1. fcc ruthenium, neutral lattice vacancy, 27-atom host supercell, chemical potentials taken from the elemental phases: GGA-PBE (remark: doubtful: it includes the strain energy of another functional's geometry) formation enthalpy 2.14 eV